Simulation summary

Al2C in P6_3/mmc, #194
functional: HSE06+D3(BJ)
lowest zone-center optical phonon frequency (negative if imaginary): 78.91 cm^-1

Al2LiAgSe4 in I-4, #82
functional: SOGGA
CBM effective mass: 0.18 m_e

CaSc2B2O7 in R32, at 2 GPa
functional: HSE06 hybrid DFT
calculated band gap: 6.18 eV

BiLaBa2O6 in R-3, #148
functional: DFT-LDA
⟨ε∞⟩: 4.930
static refractive index n(0) averaged over directions: 2.220
optical anisotropy Δn (ne − no): -0.041